DFT results

When Hg$_{2}$Mg$_{2}$S$_{3}$Se [R$\bar{3}$m, #166] (with the lattice vectors of Mg$_{2}$Sn$_{2}$S$_{3}$Se) is calculated with r²SCAN, the DOS within ~0.2 eV of E$_{F}$ is 0.169 states/eV per atom.
We ran r2SCAN+SOC on Fe5Ga [P4/mmm] (on the lattice of Fe5Si) and found that its DOS within ~0.2 eV of E$_{F}$ is 0.547 states/eV per atom, its largest local spin magnetic moment μ$_{spin}$ is 2.730 Bohr magnetons and its magnitude of the largest atomic orbital magnetic moment is 0.045 Bohr magnetons.
When Na5CuN2 [I4/mmm] (+0.5% uniaxial strain along [001]) is calculated with mBEEF, the DOS within ~0.2 eV of E$_{F}$ is 0.308 states/eV per atom, the ΔE vs. the undeformed cell is 0.067 meV atom⁻¹ and the uniaxial stress σ (positive in tension) is 0.554 GPa.
We ran r²SCAN on CdNi$_{8}$ [I4/mmm, #139] and found that its DOS within ~0.2 eV of E$_{F}$ is 1.283 states/eV per atom, its spin polarization near the Fermi level is -75.13 %, its G$_{H}$ is 81.81 GPa, its Young's modulus (Voigt–Reuss–Hill average) is 214.1 GPa, its C$_{11}$ is 303.4 GPa and its C$_{12}$ is 98.92 GPa.